Simulation summary

orthorhombic WSi₅C₆ (Pmm2, #25), V_W⁰ center, vs. pure elements, 48 atoms/cell
functional: HSE06
remark: doubtful: it includes the strain energy of another functional's geometry
defect formation energy: 2.06 eV

rhombohedral WMo₅N₆ (R32, #155), V_Mo⁰ center (site 1 of 3), vs. pure elements, 48 atoms/cell
functional: MACE-MPA-0 (machine-learned potential)
defect formation energy: 0.39 eV